DFT results

Formula & Symmetry & Theory & Remark & Result \\
\hline
Ti$_3$SnO$_8$ & Cmmm & r²SCAN & - & elastic shear modulus 112 GPa; Young's modulus E 290 GPa \\
PtSn$_2$(111) deposited on ThCu$_2$P$_2$(0001) & - & r2SCAN+rVV10 & this method failed a lab check: work of separation & work per unit area to separate the interface into two free surfaces 0.955 J/m² \\
PdTe(10$\bar{1}$0) deposited on AlGaN$_2$(100) [wurtzite (11-20)] & - & r2SCAN+rVV10 & - & closest atomic contact across the interface 2.18 Å; interfacial dipole 0.534 eV \\
Cu$_3$VSe$_4$(110) with a GdTaO$_4$(001) overlayer & - & r2SCAN+rVV10 with HSE06 band edges & 4f levels left out & valence band offset (GdTaO$_4$ relative to Cu$_3$VSe$_4$) -3.31 eV; conduction band offset (GdTaO$_4$ relative to Cu$_3$VSe$_4$) 0.596 eV \\